DFT results

Compound & Space group & Method & Result \\
\hline
tetragonal Zr₄TiNb₃Ge₄ & I4̄2m & LDA & energy of formation -0.8 eV/atom \\
orthorhombic NiSn₃Pb & C222₁ & PET-OMat-S (machine-learned potential) & volume 25 Å³/atom \\